Computed values

TASK predicts that a Si dangling bond (backed by three Si, a centre of the Pb family) near the interface of HfO2/SiO2/Si(110) (0.9 Å into the Si from interface 4, the lower (110) face of Si against SiO2) (remark: one site in one model; the same calculation in HSE06 failed its lab check) has a 0/-1 trap level above the silicon valence band edge of 0.79 eV.

r2SCAN predicts that Nb at the Σ5 (001) twist GB in bcc Mo (one solute atom per 0.99 nm²) (remark: only its sign was checked against measurements) has a ΔW_sep per solute atom (Rice-Wang), solute at the most stable site of either fracture surface, negative for embrittlement of 0.00 eV and a Δ(2γ_int), solute at its most stable site on either fracture surface of 0.00 J/m².

r2SCAN gives a Zn atom (bonded to 4 O; 3.76 Å from the defect) at an O vacancy holding one H (charge +1; as H on metal; the missing O was bonded to 1 In, 1 Ga and 2 Zn; nearest metals Ga at 1.9 Å, Zn at 2.1 Å, Zn at 2.5 Å, In at 2.6 Å and Ga at 3.5 Å) in amorphous InGaZnO4 (cooled at 3 K/ps) (remark: not checked against measurements; a learned potential made the glass; without the cell's charged background, about 0.2 eV higher per unit of positive charge; with the core hole its sign may differ) an initial-state Zn 1s core-level binding energy shift relative to the Zn average in the defect-free film of 0.27 eV and an initial-state Zn 1s core-level binding energy shift relative to the same atom in the defect-free structure of 0.12 eV.

ωB97X-D3(BJ) gives gaseous WCp(CO)2(NO)⁻ (doublet, anion of: dicarbonyl(cyclopentadienyl)(nitrosyl)tungsten) a W partial atomic charge (Hirshfeld) of 0.16 e, a Hirshfeld charge of the cyclopentadienyl ligand of -0.22 e, a Hirshfeld partial charge on each coordinated CO of -0.28 e, a Hirshfeld charge on the nitrosyl ligand of -0.39 e, an integrated spin density on the W atom (Hirshfeld partitioning) of -0.04 and a total Hirshfeld spin population of the C5H5 fragment of 0.04.

ωB97M-V//ωB97X-D3(BJ) predicts that gaseous TiH3⁺ (triplet, rearranged, cation of: titanium trihydride) (remark: the singlet is spin-contaminated, so the true gap is probably about twice this) has an E_el(S = 0) − E_el(S = 1) of 0.43 eV.

LAK + Boltzmann transport with a constant mean free path gives Rb2Zn5Sb4 (space group Cmcm, #63) (r2SCAN structure, axes b < a < c) (remark: the same calculation in r2SCAN missed its lab check; without dispersion, so weakly bound layers or chains may lie too far apart; its Fermi surface is small, so slight doping could change this greatly; it has a gap, or nearly one, in some functional, so may be no metal; so anisotropic that a polycrystal's value can lie far from the mean) a Hall carrier concentration n_H at 295 K (from the magnitude of the mean R_H) of 0.00433 ×10²² cm⁻³ and a μ_H(295 K) per nm of mean free path of 10.2 cm2/V·s.

scalar-relativistic LDA gives the Rh–Hg pair (neutral atoms, isolated) (lowest electronic state found, relative to the separate atoms) (remark: not checked against measurements) a potential energy of interaction with the atoms 1.5 Å apart of 30.91 eV, a potential energy of interaction with the atoms 1.6 Å apart of 19.32 eV, a potential energy of interaction with the atoms 1.8 Å apart of 6.686 eV, a potential energy of interaction with the atoms 2 Å apart of 1.385 eV, a potential energy of interaction with the atoms 2.2 Å apart of -0.688 eV and a potential energy of interaction with the atoms 2.4 Å apart of -1.345 eV.

one-shot HSE06 on r²SCAN+rVV10 orbitals and geometries predicts that a free-standing (100) film of 6 cation layers cut from non-polar orthorhombic (Pbcn) HfO2 (indexed on a 4.9 × 5.7 × 5.2 Å cell, with 1 H2O taken up on each face per 30 Å² cell) (remark: not checked against measurements; sensitive to the arrangement of H; the k-mesh can miss a band edge) has an E_vac − E_CBM(bulk) averaged over both faces of 1.67 eV.

harmonic transition-state theory on r²SCAN+rVV10//rev-vdW-DF2 predicts that the reaction RhCp(CO)2* + H* → Rh(CO)2* + CpH* on Al/Rh-terminated RhAl(110) (remark: the same calculation in rev-vdW-DF2 missed its lab check on barriers; the saddle has no imaginary mode on a rigid slab; the saddle is only one stage's, and another may be higher; the barrier may be too low, as DFT didn't follow the whole path; DFT didn't follow the whole path) has a log10(k_f/s⁻¹) at 200 °C, per site at unit coverages of -0.5, a log10(k_f/s⁻¹) at 300 °C, per site at unit coverages of 1.9, a log10(k_f/s⁻¹) at 400 °C, per site at unit coverages of 3.5 and a log10 of the reverse rate constant in s⁻¹ at 300 °C, per site at unit coverages of -0.8.

B2GP-PLYP-D3(BJ)//ωB97X-D3(BJ) gives gaseous GeH3 (name: germyl radical) (remark: not checked against measurements) a vertical IP of 8.69 eV, an adiabatic ionization energy (AIE) of 7.90 eV, an EA_v of 0.94 eV, an adiabatic electron affinity E_ea of 1.52 eV and a vertical electron detachment energy of the anion of 2.07 eV.

r2SCAN predicts that an O atom (bonded to 3 In and 1 Zn; 3.17 Å from the defect) at an O vacancy holding one H (charge +1; as H on metal; the missing O was bonded to 3 In; nearest metals In at 2.1 Å, In at 2.3 Å, In at 2.5 Å, In at 3.1 Å and In at 3.2 Å) in amorphous indium-zinc oxide (5:1 In:Zn) (remark: such values missed their lab check; a learned potential made the glass) has a nuclear quadrupole coupling constant C_Q of ¹⁷O of 1.36 MHz and a η (EFG) of 0.34.

HISS gives an O vacancy near the interface of amorphous Al2O3 on amorphous InGaZnO4 (0.2 Å into the amorphous InGaZnO4 from interface 1, total charge +1, reaction: H in the O vacancy → the vacancy + H on a nearby anion) (remark: one path at one site in one model; the products have a lower arrangement; not checked against measurements) a reverse reaction barrier of 1.34 eV and a total-energy change from initial to final state of 0.68 eV.

a mean-field microkinetic model on rev-vdW-DF2 (worse than guessing on published processes) gives thermal ALD of NiSi on Ni/Si-terminated NiSi(111) using NiCl2(tmeda) followed by SiH3Cl (doses: 10 Pa for 2 s then 100 Pa for 10 s, with 5 s purges, tmeda: tetramethylethylenediamine) (remark: this model missed its lab check; growth from the precursor alone may be false; the model has no sink for the precursor's carbon, so any that stays limits growth; no sign that the precursor is stable; some by-products' volatility is assumed; rests on which adsorbates are assumed to crowd each other; a dose's limit may be the assumed depth at some temperatures) an upper bound of the ALD temperature window, 50–400 °C scan of 400 °C.

RPBE ΔSCF on r²SCAN+rVV10 geometries gives a P atom (bonded to 3 H, and to Ru of the surface) of intact adsorbed PH3 on Ru(0001)-(2×2) with 0.25 ML of O in hcp sites (coverage 0.99 per nm²) (remark: not checked against measurements; at best metastable, as a reacted form is lower) a P 2p3/2 BE shift from P with 3 bonded H neighbors in PH3 vapor (WF of the adsorbate-free surface added) of -1.50 eV.

HSE06 on r²SCAN geometries predicts that an In atom (bonded to 6 O at 2.13 to 2.30 Å) in amorphous In-Ga-Zn-O (In:Ga:Zn = 1:3:6) (defect-free, quenched sample 4) (remark: such values missed their lab check, which had only other elements; a learned potential made the glass) has a QCC C_Q for In-115 of 191 MHz.

r²SCAN+rVV10//rev-vdW-DF2 gives SiHI2* on Si-terminated CoSi2(111) precovered with 16.1 Si*/nm² (1.12 nm² cell) (remark: the same calculation in rev-vdW-DF2 missed its lab check on clean surfaces) a formation energy relative to HI(g), SiH4(g) and H2(g) of -2.48 eV.

LAK on r²SCAN geometries gives a Ga atom (bonded to 4 O; 2.96 Å from the defect) at an O vacancy holding one H (charge +1; as H on metal; the missing O was bonded to 3 Ga; nearest metals Ga at 1.9 Å, Ga at 2.2 Å, Ga at 2.3 Å, Ga at 3.3 Å and Ga at 3.7 Å) in amorphous Ga2O3 (remark: such values missed their lab check; a learned potential made the glass; the sign means little, as η is near 1) a gallium-71 quadrupolar coupling C_Q of -17.3 MHz.

a collision-limit estimate on PBE0-D3(BJ) predicts that the gas-phase reaction TiMe(OMe)3 → TiMe(OMe)2 + OMe (remark: not checked against measurements) has a maximum possible log10 k∞ at 200 °C, k∞ in s⁻¹ of -24.3, a maximum possible log10 k∞ at 300 °C, k∞ in s⁻¹ of -16.6 and a maximum possible log10 k∞ at 400 °C, k∞ in s⁻¹ of -11.1.

rev-vdW-DF2 predicts that the elementary step MoOI* + * → MoO* + I* on tetragonal MoSi2(112) with Si termination (remark: this method missed its lab check) has an activation energy (E_a) relative to the adsorbed reactant state of 0.45 eV.

HSE06 on r²SCAN geometries gives an O atom (bonded to 3 In and 1 Zn; 2.50 Å from the defect) at interstitial H (charge -1; as H on metal; nearest metals In at 1.8 Å, Zn at 2.0 Å, In at 2.8 Å, In at 2.9 Å and Ga at 2.9 Å) in amorphous In-Ga-Zn oxide (In:Ga:Zn = 2:1:1) (remark: such values missed their lab check; a learned potential made the glass; usually not the lowest form at this charge) a nuclear quadrupole coupling constant C_Q of ¹⁷O of -2.74 MHz.

r²SCAN+rVV10 predicts that the etch step H(g) → H (on its neighbour Si), with the surface's Si-Si parted (the first reaction of H• near the Si-Si back bond of (*Si)2(*SiCl)SiCl) on Si(100)-(2×1), with one Cl on each dimer atom (1.18 nm² cell) has a zero-point vibrational energy correction to the adsorption energy before reaction of 0.03 eV and a ΔZPE of reaction (separated reactants → product) of 0.18 eV.

B3LYP-D4/C-PCM predicts that the second transition state in the aqueous cleavage of the Si-N bond of Si(OH)3-N(SiH3)2 (a cluster model of silicon nitride) by HF2⁻ with NH4⁺ (3 further explicit waters, etchant at 1 mol/L, its parts already together, associative path; at this point: H transfer) has a Si–N distance to the leaving group of 1.831 Å and an absolute value of the imaginary frequency of 448 cm^-1.

r2SCAN predicts that Si-doped tetragonal HfO2 (P42/nmc) with 6.25% of the cation sites substituted (clamped to the polar phase's (111) plane at +3% biaxial strain, in its own lowest orientation, one quasi-random Hf30Si2O64 cell) (remark: the same calculation in r2SCAN+rVV10 missed its lab check; the tetragonal cell is distorted, and is tetragonal only on average) has a relative energy ΔE (vs. monoclinic film) of -10.1 meV per formula unit.

ωB97M-V//ωB97X-D3(BJ) gives the gas-phase dissociative electron attachment e⁻ + MoCl3(NEt2) → MoCl2(NEt2)⁻ + Cl (remark: not checked against measurements) a reaction threshold energy from thermochemistry at 0 K of 2.04 eV.

rev-vdW-DF2 predicts that the reaction C2H4* → 2 CH2* on Rh(111) (remark: this method missed its lab check) has an activation energy (E_a) relative to the adsorbed reactant state of 1.23 eV and an apparent activation energy relative to the gas-phase reactant of -0.03 eV.

r²SCAN+rVV10//rev-vdW-DF2 predicts that the decomposition of chemisorbed or physisorbed CH2CH to surface-bound CH2C and H on Co/Si-terminated CoSi(100) (remark: not checked against measurements; the slab's lower magnetic state isn't used) has a ΔE_r (each adsorbed species calculated separately) of 0.78 eV.

harmonic transition-state theory on optB88-vdW//rev-vdW-DF2 gives the elementary step W(CH3)2* + * → W(CH2)(CH3)* + H* on tetragonal WSi2(112) with Si termination (remark: the same calculation in rev-vdW-DF2 missed its lab check on barriers; the barrier may be too low, as DFT didn't follow the whole path) a log10(k_1/s⁻¹), forward step, T = 200 °C of 7.1, a log10(k_1/s⁻¹), forward step, T = 300 °C of 8.1, a log10(k_1/s⁻¹), forward step, T = 400 °C of 8.9 and a log10 of the reverse rate constant in s⁻¹ at 300 °C, per site at unit coverages of 3.9.

ωB97M-V//ωB97X-D3(BJ) gives the gas-phase dissociative ionization e⁻ + WCl5(OEt) → WCl4(OEt) + Cl⁺ + 2 e⁻ (remark: not checked against measurements) a reaction threshold energy from thermochemistry at 0 K of 15.05 eV.

HSE06 predicts that interstitial N in 2H-tungsten diselenide (space group P6_3/mmc, #194) (remark: a lower state may be missing; this method missed its lab check) has a lowest stable defect charge state of -1 e.

scalar-relativistic r²SCAN predicts that the V–Br pair (neutral atoms, isolated) (lowest electronic state found, spin-unrestricted) has a number of spin-up minus spin-down electrons with the atoms 0.25 Å apart of 2, a number of spin-up minus spin-down electrons with the atoms 0.3 Å apart of 2, a number of spin-up minus spin-down electrons with the atoms 0.35 Å apart of 0.00, a number of spin-up minus spin-down electrons with the atoms 0.4 Å apart of 0.00, a number of spin-up minus spin-down electrons with the atoms 0.45 Å apart of 0.00 and a number of spin-up minus spin-down electrons with the atoms 0.5 Å apart of 0.00.

ωB97M-V//r²SCAN+rVV10 predicts that the reaction OH* + Hthd → thd* + H2O (Hthd = 2,2,6,6-tetramethyl-3,5-heptanedione (enol)) on non-crystalline Al2O3 with 7.2 surface OH groups per square nanometer (2.22 nm² cell) (remark: not checked against measurements; one patch of a glass that a learned potential made; the slab has a lower form) has a ΔE, separated reactants → adsorbed products of -1.40 eV, a reaction energy including product desorption, relative to the separated reactants of -0.60 eV and a desorption energy E_des of the gas-phase product of 0.80 eV.

r2SCAN gives the F-43m GaAs host with oxygen incorporated at 3.12% of the arsenic lattice positions (6.9×10²⁰ cm⁻³) (periodic array of neutral dopants, at the undoped r2SCAN lattice, no spin-orbit coupling) (remark: not checked against measurements; its carriers are neither clearly free nor bound) a ΔE_VBM (doped minus undoped, host cores aligned) of -0.079 eV, an unfolded spectral weight of the valence band maximum of 92 % and an O-projected weight of the valence-band edge of 1.2 %.